DFT results

crystal & space group & system & theory & remark & result \\
\hline
Au5Si & Amm2 & - & r2SCAN & - & ρ 16.24 g/cm3; mean nearest-neighbour distance 2.767 Å; cell length a 4.883 Å; b 2.921 Å; lattice constant c 14.52 Å; average Au-site bond length (12 nearest neighbors) 2.910 Å \\
Ba2ZrO2Se2 & #139 & - & mBEEF & doubtful & effective mass of electrons 0.61 m0 \\
Co3Pt2Al3 & R-3m & - & SCAN+rVV10 & - & net spin moment 0.7 μ_B/atom \\
UReB3 & #194 & +2.4% (0001) biaxial strain & mBEEF & - & electronic density of states near the Fermi level (within about 0.2 eV) 0.777 states/eV per atom; energy relative to the unstrained structure 25.07 meV atom⁻¹; mean in-plane stress (negative in compression) 14.62 GPa \\